| Compound | Space group | Method | E_form [eV atom⁻¹] |
|---|---|---|---|
| Ac2GaN3 | C2/c | r²SCAN+rVV10 | -1.22 |